Computed values

* bcc Nb(110) / bcc Mo(110) junction, bottom-up layer order, up to 2.4% applied strain, close-packed rows parallel: DFT-r2SCAN (remark: an idealized interface) net Bader charge per unit area of the lower Nb 2.5 e/nm², electrons lost per unit area by the upper Mo (Bader analysis, negative if gained) -2.5 e/nm²